Computed values

When an ordered AlP0.5As0.5(11-20) slab (R3m) (5.9 Å slab) is calculated with DFT (PBEsol), the surface energy σ is 0.94 J/m2.
When ordered Zr0.5Ti0.5N (R-3m) is calculated with optB86b-vdW, the density of states N(E) averaged over approximately EF ± 0.4 eV is 0.373 states/eV per atom.
When Ta(Zr) in ordered Hf0.4Zr0.4Ti0.2N (R-3m) (25% Ta doping) is calculated with DFT (PBEsol), the a-axis lattice constant is 3.151 angstrom, the c is 38.38 angstrom, the average distance from the impurity site to the 6 nearest atoms is 2.200 angstrom and the change in cell volume per atom is -1.281 %.
When GeS2O6 (P21/c) is calculated with DFT (PBE), the ΔEf is -1.22 eV per atom.